oxidative addition of PH3 to Pt(CH3)2(cod) in the gas phase, giving PtH(CH3)2(PH2)(cod), cod: 1,5-cyclooctadiene
functional: transition-state theory with Eckart tunneling on ωB97M-V//ωB97X-D3(BJ)
remark: this method missed its lab check on rates; may be far slower at low pressure
log10 of the reaction probability per collision (100 °C, high-pressure limit): -18.2
log10 of the reaction probability per collision (200 °C, high-pressure limit): -15.5
log10 of the reaction probability per collision (300 °C, high-pressure limit): -13.6
log10 of the reaction probability per collision (400 °C, high-pressure limit): -12.3